Computed values

r²SCAN gives a (301) slab of VMo₄Si₃ [No. 140] a surface energy of 2.76 J m⁻².
r²SCAN predicts that a (100) slab of orthorhombic LaVO₃ has a surface energy of 1.40 J m⁻².